formula & space group & system & functional & electron work function [eV] & observed \\
\hline
cubic inverse perovskite Ca3SiO (110) & - & - & r²SCAN+rVV10 & 1.88 & - \\
IrPtGe & Pnma & (100) surface & DFT-r2SCAN & 5.09 & - \\
Zr3Mo2Ga4 (11-20) & P63/mcm & - & DFT-r2SCAN & 3.57 & - \\
CeIr2Be2 (112) & I4/mmm & - & DFT-r2SCAN & 3.78 & - \\
HfHg (110) & P4/mmm & - & r²SCAN+rVV10 & 4.17 & - \\
ThNbRh & P4/nmm & (001) surface & r²SCAN+rVV10 & 2.85 & - \\
LaPdGe (001) & P4/nmm & - & DFT-r2SCAN & 2.12 & - \\
CaNi2As2 & I4/mmm & (001) surface, no spin & r²SCAN+rVV10 & 2.60 & - \\
Mo5SiSb2 (100) & I4/mcm & - & DFT-r2SCAN & 4.60 & - \\
PtAl12 & Cmmm & (061) surface & DFT-r2SCAN & 4.19 & - \\
Ba2ThC6 (100) & P21/c & - & r²SCAN+rVV10 & 3.59 & - \\
beta-Sn & I41/amd & (100) surface & DFT-r2SCAN & 4.18 & work function 4.4 eV ((100) face) \\